First-principles data

The (110) face of PdCo$_2$Fe (P4mm) (7.5 Å thick) was studied in PBE, where its E$_{vac}$ − E$_F$ equals 4.6 eV.